PBE0-D3(BJ)//ωB97X-D3(BJ) predicts that the gas-phase dissociative electron attachment e⁻ + Ru(allyl)2(CO) → Ru(allyl)2⁻ + CO (remark: not checked against measurements) has a thermodynamic energy threshold E_thr at 0 K of 0.95 eV. PBE0-D3(BJ)//ωB97X-D3(BJ) predicts that the gas-phase dissociative electron attachment e⁻ + Ru(cod)(CO) → Ru(cod)⁻ + CO (cod: 1,5-cyclooctadiene) (remark: not checked against measurements) has a thermodynamic energy threshold E_thr at 0 K of 1.70 eV. r²SCAN-D4//ωB97X-D3(BJ) gives the gas-phase DEA channel SiCl(SH) + e⁻ → SiCl⁻ + SH (remark: not checked against measurements) a thermodynamic energy threshold E_thr at 0 K of 2.24 eV. CCSD(T)//ωB97X-D3(BJ) predicts that the gas-phase dissociative ionization e⁻ + PH3 → PH2 + H⁺ + 2 e⁻ (remark: not checked against measurements) has a thermodynamic energy threshold E_thr at 0 K of 17.07 eV. PBE0-D3(BJ)//ωB97X-D3(BJ) gives the gas-phase dissociative ionization e⁻ + ZnEt(OH) → ZnEt + OH⁺ + 2 e⁻ (remark: not checked against measurements) a thermodynamic energy threshold E_thr at 0 K of 17.11 eV. PBE0-D3(BJ)//ωB97X-D3(BJ) predicts that the gas-phase ion-pair formation e⁻ + Ru(allyl)Br(CO)2 → Ru(allyl)Br(CO)⁻ + CO⁺ + e⁻ (remark: not checked against measurements) has a thermodynamic energy threshold E_thr at 0 K of 13.53 eV. B2GP-PLYP-D3(BJ)//ωB97X-D3(BJ) predicts that the BH2⁻ + AsH3⁺ ion-pair channel of gas-phase BH2(AsH3) under electron impact (remark: not checked against measurements; a ground state's spin is unsure; the neutral has a lower form) has a thermodynamic energy threshold E_thr at 0 K of 10.52 eV. PBE0-D3(BJ)//ωB97X-D3(BJ) predicts that the gas-phase dissociative electron attachment e⁻ + MoO2(NEt2) → MoO(NEt2)⁻ + O (remark: not checked against measurements) has a thermodynamic energy threshold E_thr at 0 K of 5.81 eV. CCSD(T)//ωB97X-D3(BJ) gives the gas-phase DEA channel VO2(OH) + e⁻ → VO2⁻ + OH (remark: not checked against measurements; some of this molecule's thresholds have a large triples correction) a thermodynamic energy threshold E_thr at 0 K of 2.97 eV. PBE0-D3(BJ)//ωB97X-D3(BJ) gives the gas-phase dissociative ionization e⁻ + SnF4(NHMe2) → SnF4⁺ + HNMe2 + 2 e⁻ (remark: not checked against measurements) a thermodynamic energy threshold E_thr at 0 K of 15.25 eV. ωB97M-V//ωB97X-D3(BJ) predicts that the gas-phase dissociative ionization e⁻ + AlMe(AsH3) → AlMe + AsH3⁺ + 2 e⁻ (remark: not checked against measurements) has a thermodynamic energy threshold E_thr at 0 K of 9.78 eV. CCSD(T)//ωB97X-D3(BJ) predicts that the gas-phase dissociative ionization e⁻ + NbI → Nb + I⁺ + 2 e⁻ (remark: not checked against measurements; includes a large, rough spin-orbit shift) has a thermodynamic energy threshold E_thr at 0 K of 13.42 eV. B2GP-PLYP-D3(BJ)//ωB97X-D3(BJ) gives the gas-phase dissociative ionization e⁻ + GeHMeCl → GeHCl + CH3⁺ + 2 e⁻ (remark: not checked against measurements) a thermodynamic energy threshold E_thr at 0 K of 11.53 eV. r²SCAN-D4//ωB97X-D3(BJ) gives the gas-phase dissociative ionization e⁻ + Ir(acac)3 → Ir(acac)2 + acac⁺ (rearranged) + 2 e⁻ (acac: acetylacetonato) (remark: not checked against measurements) a thermodynamic energy threshold E_thr at 0 K of 11.80 eV. r²SCAN-D4//ωB97X-D3(BJ) gives the electron-induced dipolar dissociation of gaseous In(O2CH)3 into In(O2CH)2⁺ and O2CH⁻ (remark: not checked against measurements) a thermodynamic energy threshold E_thr at 0 K of 8.21 eV. r²SCAN-D4//ωB97X-D3(BJ) predicts that the gas-phase dissociative electron attachment e⁻ + InH2(hmds) → InH2 + hmds⁻ (hmds: bis(trimethylsilyl)amido) (remark: not checked against measurements) has a thermodynamic energy threshold E_thr at 0 K of 0.80 eV. ωB97M-V//ωB97X-D3(BJ) gives the gas-phase dissociative electron attachment e⁻ + SiCl2BrI → SiCl2Br + I⁻ (remark: not checked against measurements) a thermodynamic energy threshold E_thr at 0 K of 0.10 eV. ωB97M-V//ωB97X-D3(BJ) gives the gas-phase ion-pair formation e⁻ + TaCl5(PMe3) → TaCl5⁻ + PMe3⁺ + e⁻ (remark: not checked against measurements) a thermodynamic energy threshold E_thr at 0 K of 6.47 eV. B2GP-PLYP-D3(BJ)//ωB97X-D3(BJ) predicts that the gas-phase dissociative electron attachment e⁻ + GeCp(OH) → GeCp⁻ (rearranged) + OH (remark: not checked against measurements) has a thermodynamic energy threshold E_thr at 0 K of 3.72 eV. ωB97M-V//ωB97X-D3(BJ) gives dissociative electron ionisation of an isolated HfH4 molecule into HfH3⁺, atomic hydrogen and 2 outgoing electrons (remark: not checked against measurements) a thermodynamic energy threshold E_thr at 0 K of 10.70 eV. PBE0-D3(BJ)//ωB97X-D3(BJ) gives the gas-phase dissociative electron attachment e⁻ + InBr3(py) → InBr2(py)⁻ (as loosely held pieces) + Br (py: pyridine) (remark: not checked against measurements) a thermodynamic energy threshold E_thr at 0 K of 0.78 eV. r²SCAN-D4//ωB97X-D3(BJ) gives the gas-phase dissociative electron attachment e⁻ + As(SiMe3)Cl2 → AsCl2 + SiMe3⁻ (remark: not checked against measurements) a thermodynamic energy threshold E_thr at 0 K of 1.88 eV. B2GP-PLYP-D3(BJ)//ωB97X-D3(BJ) predicts that the fragmentation of gaseous NbO2(OH) into NbO2 and OH⁻ upon electron capture (remark: not checked against measurements) has a thermodynamic energy threshold E_thr at 0 K of 3.14 eV. PBE0-D3(BJ)//ωB97X-D3(BJ) predicts that the gas-phase dissociative electron attachment e⁻ + SiBr(NMe2) → Si(NMe2) + Br⁻ (remark: not checked against measurements) has a thermodynamic energy threshold E_thr at 0 K of 0.53 eV.